Calculated properties

Li4AlGa3O8 (space group P1, #1)
functional: r2SCAN+rVV10
remark: doubtful: it includes the strain energy of another functional's geometry
energy of mixing ΔE_mix (reference states: LiGaO2 and LiAlO2, both in space group Pna21): 1.831 meV/atom